First-principles data

TiPd2 in I4/mmm, (110) surface by PBEsol → E_surf 1.74 J/m^2